DFT results

compound  symmetry  method  remark  ΔH_mix relative to HfTi3O8 (C222) and HfZr3O8 (C222) [meV atom⁻¹]
HfZr2TiO8  C222  DFT (PBEsol)  -  12.80
HfZrTi2O8  No. 21  DFT (PBE)  doubtful: it includes the strain energy of another functional's geometry  15.51